DFT results

| Crystal | Case | Method | Remark | IR band intensity per simulation cell (electric field along the surface normal) [km/mol] |
|---|---|---|---|---|
| α-cristobalite SiO$_2$(101) with a single-silanol density of 4.9 nm⁻² | band of the O-H stretch of OH bonded to Si (one mode per cell) at the reacting site after the step O-SiMe3* + MoO2Cl2 → O-MoO2Cl* + SiMe3Cl (earlier: SiMe3(NMe2) binds at O-H and loses NMe2 as HNMe2), simulation cell of 1.6 nm² | rev-vdW-DF2 | not checked against measurements; the product may have lower forms | 38 |